DFT results

formula, case, method, Ti 3d weight in the excess-electron MO of the relaxed anion [%], O 2p weight in the excess-electron MO of the relaxed anion [%], fraction of the excess-electron orbital not spanned by the occupied free-atom shells at the anion equilibrium geometry [%], rms radius of the anion orbital holding the extra electron after geometry relaxation [Å]
gaseous Ti(SiMe3)(OMe)3, name: trimethoxo(trimethylsilyl)titanium, ωB97M-V//ωB97X-D3(BJ), 84, 5, 8, 1.2